Q: What does hybrid DFT (HSE06) give for YZr4O3N3I4 (space group Pmm2)?
A: The calculated direct band gap is 2.17 eV and the calculated energy gap including spin-orbit interaction is 1.75 eV.

Q: What does DFT (r2SCAN) give for Ba2FP (space group P4/nmm, no. 129)?
A: The calculated direct band gap is 1.52 eV.

Task: estimate the r2SCAN+rVV10 result for GeO6Sn2 (space group P-31m, no. 162).
Answer: calculated direct band gap 1.13 eV

Q: What does r2SCAN+rVV10 give for As3ScSe6 (space group Pm, no. 6)?
A: The calculated direct band gap is 1.09 eV.

Task: estimate the DFT (r2SCAN) result for Sc2ZrTaN5 (space group P-1).
Answer: calculated direct band gap 1.39 eV

Q: What does r2SCAN+D4 give for Ag2HgGeTe4 (space group I-4)?
A: The calculated direct band gap is 0.12 eV.

Task: estimate the DFT (r2SCAN) result for CuGeIn2O6 (space group P2_1/m, no. 11).
Answer: calculated direct band gap 1.25 eV

Task: estimate the hybrid DFT (HSE06) result for LiScTe2 (space group P-3m1, no. 164).
Answer: calculated direct band gap 2.06 eV and calculated energy gap including spin-orbit interaction 0.85 eV